Calculated properties

[r2SCAN molecular dynamics] m-HfO₂(001), bare and reconstructed, then with O replaced by 2 Br at 2.8 per nm², recoil ejection of HfBr2 from the surface, single trajectory, E_recoil = 11.77 eV, HfBr₂ with its bridging ligands kicked collectively along the outward normal, 3 Hf–O + 2 Br–Hf bonds to the surface, Hf depth 2.47 Å below the top atom, cell area 1.06 nm², 0 K (remark: may be off, as the trajectory didn't conserve energy well): polar emission angle of HfBr₂O on clearing the surface = 52 deg, translational kinetic energy of HfBr₂O parallel to the surface at the moment of escape = 0.80 eV, kinetic energy of the HfBr₂O group about its centre of mass as it comes free = 0.90 eV, slab kinetic energy as HfBr₂O clears the surface = 1.61 eV, maximum substrate atom displacement at the moment of HfBr₂O escape = 1.00 Å
[r2SCAN molecular dynamics] Si₀.₅Ge₀.₅(100) surface whose Si–Ge dimers bear OH at Si and H at Ge, zigzagging across the row, recoil ejection of GeH from the surface, COM kick to GeH along the outward normal, E_recoil = 8.597 eV, 3 Ge-Si bonds to slab, group's Ge at depth 2.14 Å from topmost atom, A_cell = 1.22 nm², T = 0 K, one run: ejection angle from the surface normal as the Ge clears the surface = 33 deg, kinetic energy of the outgoing germanium atom transverse to the surface normal as it comes free = 0.18 eV, E_k(slab) when the Ge gets clear of the surface = 0.96 eV, largest displacement of any substrate atom when the germanium atom breaks free of the surface = 3.61 Å
[r2SCAN molecular dynamics] rearranged amorphous SiO₂ with free OH, then modified by adding 2.8 HCl per nm², recoil ejection of H from the surface, kick along the outward normal to the H atom and not to its ligands, which has 1 H-Cl bond to the surface or its ligands and lies 0.90 Å below the highest atom, 1.45 nm² cell at 0 K, one trajectory after a recoil of 4.935 eV (remark: a learned potential made the glass): ejection angle from the surface normal as the H clears the surface = 37 deg, kinetic energy of the outgoing hydrogen atom transverse to the surface normal as it comes free = 0.09 eV, E_k(slab) when the H gets clear of the surface = 0.12 eV, largest displacement of any substrate atom when the hydrogen atom breaks free of the surface = 0.11 Å